Simulation summary

## hexagonal La2O3 [P-3m1, trigonal], fluorine on the oxygen site (F_{O}), charge 0, spin 1/2, on the O site with 6 La at a mean 2.73 Å, about C3v symmetry, nucleus: La with 6 O at 2.33 to 2.79 Å and 1 F at 2.79 Å, 3.73 Å from the atom with the most spin, mean of 3 alike
hybrid DFT (HSE06) results
remark: hardly checked against measurements for such a metal; this charge is never the stable one; the defect's images may have set the spin's place; the orbital term is left out, and may be large; the isotropic part lacks core polarization
isotropic part of the ¹³⁹La hyperfine tensor: -13.3 MHz
axial component T of the ¹³⁹La A-tensor (A∥ = a_iso + 2T): 2.69 MHz